Calculations on bcc sulphur hexafluoride (at a pressure of 8 GPa) with HSE06+D3 (remark: doubtful: two programs disagree under rev-vdW-DF2) yield a relative volume variation of -21.14 %.
Calculations on Sb2 Sn1 Te4 in R3̄m (at a pressure of 6 GPa) with r²SCAN+rVV10 yield a relative volume variation of -11.13 %.
Calculations on Ag6 As1 P1 S6 in R3 (at a pressure of 1 GPa) with DFT (r2SCAN) yield a relative volume variation of -2.920 %.
Calculations on Ag1 Gd1 Se2 in I4₁md (at a pressure of 6 GPa) with DFT (PBEsol) yield a relative volume variation of -9.549 %.
With DFT (PBEsol), we obtain for Co2 Ni1 Ti1 in P4/mmm (at a pressure of 2.5 GPa) a relative volume variation of -1.134 %.
With DFT (r2SCAN), we obtain for Pd3 Pt2 Si4 in P3m1 (at a pressure of 10 GPa) a relative volume variation of -6.296 %.
With r²SCAN+rVV10, we obtain for Cl6 In2 Zr1 in P3̄1m (at a pressure of 4.5 GPa) a relative volume variation of -18.34 %.
Calculations on Hf3 Mo2 Se9 Te1 in P3m1 (at a pressure of 2 GPa) with r²SCAN+rVV10 yield a relative volume variation of -4.784 %.
Calculations on zirconium titanate (ZrTiO₄) in I4₁md (at a pressure of 3 GPa) with DFT (PBEsol) yield a relative volume variation of -1.377 %.
Calculations on Nb5Ge3 in I4/mcm (at 15 GPa) with DFT (r2SCAN) yield a relative volume variation of -6.530 %.
With DFT (r2SCAN), we obtain for silicon ditelluride (SiTe₂) in I4/mcm (at a pressure of 4.5 GPa) a relative volume variation of -8.183 %.
Calculations on In1 Mn1 Ti2 in P4/mmm (at a pressure of 8 GPa) with DFT (r2SCAN) yield a relative volume variation of -5.045 %.
Calculations on Na3Ba3As2Bi in P-62m (at 1.5 GPa) with hybrid DFT (HSE06) yield a relative volume variation of -4.429 %.
With hybrid DFT (HSE06), we obtain for BaSnO3 in R-3 (at 20 GPa) a relative volume variation of -14.96 %.
With HSE06+D3, we obtain for PICl6 in P-421m (at 2 GPa) a relative volume variation of -15.78 %.
With r²SCAN+D3(BJ), we obtain for As8 Te3 in R3̄m (at a pressure of 2 GPa) a relative volume variation of -4.540 %.
With DFT (r2SCAN), we obtain for Ta₇Co₆ mu phase (at a pressure of 6 GPa) a relative volume variation of -2.312 %.
Calculations on Ge2 Ni1 Pd2 W1 in P4̄m2 (at a pressure of 12 GPa) with DFT (r2SCAN) yield a relative volume variation of -5.687 %.
Calculations on Fe1 Ni12 Pt3 in P4/mmm (at a pressure of 4 GPa) with DFT (r2SCAN) yield a relative volume variation of -1.709 %.
Calculations on In1 Sb1 Se1 Te2 in R3m (at a pressure of 4 GPa) with r²SCAN+D3(BJ) yield a relative volume variation of -8.918 %.
With DFT (r2SCAN), we obtain for tetragonal yttrium orthoniobate (at a pressure of 6 GPa) a relative volume variation of -3.913 %.
Calculations on Ti3MoCu3 in R3m (at 1.5 GPa) with DFT (r2SCAN) yield a relative volume variation of -1.067 %.
Calculations on C2 Se2 Sn1 Ti3 in P3m1 (at a pressure of 4 GPa) with DFT (r2SCAN) yield a relative volume variation of -4.502 %.
Calculations on InGa5P2Sb4 in P3m1 (at 2 GPa) with DFT (r2SCAN) yield a relative volume variation of -3.209 %.